Compound	Symmetry	Method	Result
Sc5As3	P63/mcm	r²SCAN	closest Sc–As contact distance 2.68 Å; minimum Sc–Sc interatomic distance 2.84 Å
Eu(BF4)Cl	Pmn2_1, orthorhombic	r²SCAN	closest B–F contact distance 1.39 Å; closest Eu–F contact distance 2.53 Å; closest Eu–Cl contact distance 2.97 Å